First-principles data

At the r2SCAN+U level, Sr₃Mn₂Re₂O₁₂ (P2₁, No. 4) shows a formation energy per atom of -2.5 eV/atom.